formula	symmetry	case	functional	result
PbPt35S36	Pmm2, orthorhombic	-	r²SCANh	theoretical electronic band gap E_g with SOC included 1.08 eV; crystallographic density D_x 10.04 g cm⁻³; formation energy with respect to competing phases 18 meV atom⁻¹
Ba15AgW7ReO40	Cm, monoclinic	-	HSE06 hybrid DFT	theoretical electronic band gap E_g with SOC included 3.24 eV; crystallographic density D_x 7.27 g cm⁻³; formation energy with respect to competing phases 14 meV atom⁻¹
AuCd16Ge8Si8P31	P1, triclinic	-	r²SCANh	theoretical electronic band gap E_g with SOC included 1.27 eV; crystallographic density D_x 4.47 g cm⁻³; formation energy with respect to competing phases 20 meV atom⁻¹
Ag4Mg14InSbTe20	I-4, tetragonal	-	HSE06 hybrid DFT	theoretical electronic band gap E_g with SOC included 0.47 eV
Rh16(BO3)15(NO3)	R3, rhombohedral	-	B3LYP	theoretical electronic band gap E_g with SOC included 2.73 eV; crystallographic density D_x 5.84 g cm⁻³; formation energy with respect to competing phases 34 meV atom⁻¹
YAg4Sc3S8	P3m1, trigonal	-	HSE06 hybrid DFT	theoretical electronic band gap E_g with SOC included 2.59 eV
Mg4Cd4Zn7GeSe16	I-4	-	HSEsol	theoretical electronic band gap E_g with SOC included 0.88 eV; crystallographic density D_x 4.85 g cm⁻³; formation energy with respect to competing phases 56 meV atom⁻¹
K7AgBiTa7O24	R3m, rhombohedral	-	r²SCANh	theoretical electronic band gap E_g with SOC included 2.39 eV; crystallographic density D_x 7.29 g cm⁻³; formation energy with respect to competing phases 26 meV atom⁻¹
PbGa8Ti7O28	P1, triclinic	-	HSE06 hybrid DFT	theoretical electronic band gap E_g with SOC included 4.16 eV; crystallographic density D_x 4.83 g cm⁻³; formation energy with respect to competing phases 74 meV atom⁻¹
Pd2Sc23Ga7O48	P1, triclinic	-	HSE06 hybrid DFT	theoretical electronic band gap E_g with SOC included 2.24 eV; formation energy with respect to competing phases 35 meV atom⁻¹
Sr10PbBi4HfO24	P-1, triclinic	-	HSE06 hybrid DFT	theoretical electronic band gap E_g with SOC included 2.36 eV
Ge2P2Se6	R-3	-	HSE06+D3	theoretical electronic band gap E_g with SOC included 1.51 eV; formation energy with respect to competing phases 47 meV atom⁻¹
W4(AsN2)(N3)23	P1	-	HSE06+D3	theoretical electronic band gap E_g with SOC included 1.92 eV; crystallographic density D_x 2.60 g cm⁻³; formation energy with respect to competing phases 778 meV atom⁻¹
Pb8Ti15MoO40	Pm	-	r²SCANh	theoretical electronic band gap E_g with SOC included 1.67 eV; crystallographic density D_x 6.16 g cm⁻³; formation energy with respect to competing phases 45 meV atom⁻¹
Ca4Ga7AlO16	Pmn21	-	HSE06 hybrid DFT	theoretical electronic band gap E_g with SOC included 5.27 eV
CaMgMo6S8	P-1, triclinic	-	HSE06 hybrid DFT	theoretical electronic band gap E_g with SOC included 2.00 eV
PdZr7W16O64	R3, rhombohedral	-	HSE06 hybrid DFT	theoretical electronic band gap E_g with SOC included 3.44 eV
Cs16Ag7Bi8RhCl48	Fm-3m, cubic	-	HSEsol	theoretical electronic band gap E_g with SOC included 1.70 eV; crystallographic density D_x 4.31 g cm⁻³; formation energy with respect to competing phases 13 meV atom⁻¹
CuMg31Ti7NbN32	P1, triclinic	-	r²SCANh	theoretical electronic band gap E_g with SOC included 1.93 eV; crystallographic density D_x 3.30 g cm⁻³; formation energy with respect to competing phases 59 meV atom⁻¹
LuCuMg2W4O16	P2/c, monoclinic	-	HSE06 hybrid DFT	theoretical electronic band gap E_g with SOC included 2.38 eV; crystallographic density D_x 7.64 g cm⁻³; formation energy with respect to competing phases 30 meV atom⁻¹
Cu14B14PoSe13S14	P1	-	r²SCANh	theoretical electronic band gap E_g with SOC included 2.10 eV; crystallographic density D_x 5.18 g cm⁻³; formation energy with respect to competing phases 41 meV atom⁻¹
Na3CuGa4Si8O24	P2, monoclinic	-	HSE06 hybrid DFT	theoretical electronic band gap E_g with SOC included 3.49 eV
CdZn19Sn20N40	P-4	-	HSE06 hybrid DFT	theoretical electronic band gap E_g with SOC included 1.22 eV; crystallographic density D_x 6.57 g cm⁻³; formation energy with respect to competing phases 50 meV atom⁻¹
AlSiTe	R-3m	temperature: 300, carriers: electrons, doping: 19	r²SCAN's bands with HSE06's correction to the gap (with spin-orbit coupling)	theoretical electronic band gap E_g with SOC included 1.49 eV
Mg9Hg8Br18	P-3m1, trigonal	-	HSE06 hybrid DFT	theoretical electronic band gap E_g with SOC included 2.83 eV
TlAgMg23Cd7O32	Cm, monoclinic	-	r²SCANh	theoretical electronic band gap E_g with SOC included 2.03 eV; crystallographic density D_x 4.37 g cm⁻³; formation energy with respect to competing phases 120 meV atom⁻¹
Zn7Be24SiTe32	P-43m	-	r²SCANh	theoretical electronic band gap E_g with SOC included 1.32 eV; crystallographic density D_x 5.13 g cm⁻³; formation energy with respect to competing phases 57 meV atom⁻¹
Zn7BeTeSe7	R3m, rhombohedral	-	HSE06 hybrid DFT	theoretical electronic band gap E_g with SOC included 2.11 eV
Ga27As25N2	P1, triclinic	-	HSE06 hybrid DFT	theoretical electronic band gap E_g with SOC included 0.76 eV
Cu16ZnGa6ZrB8S32	C2, monoclinic	-	r²SCANh	theoretical electronic band gap E_g with SOC included 1.66 eV; crystallographic density D_x 4.27 g cm⁻³; formation energy with respect to competing phases 26 meV atom⁻¹
Mg15Hf16OsN32	P-4m2, tetragonal	-	r²SCANh	theoretical electronic band gap E_g with SOC included 1.51 eV; crystallographic density D_x 9.08 g cm⁻³; formation energy with respect to competing phases 15 meV atom⁻¹
W3PoTe12O48	P-1, triclinic	-	r²SCANh	theoretical electronic band gap E_g with SOC included 2.68 eV; crystallographic density D_x 6.79 g cm⁻³; formation energy with respect to competing phases 36 meV atom⁻¹